With r²SCAN+rVV10, we obtain for Sn2IF3 (space group Cmcm) a formation energy of -2.0 eV/atom.
With rev-vdW-DF2, we obtain for Bi3SrO4Br3 (space group I4mm) a formation energy of -1.6 eV/atom.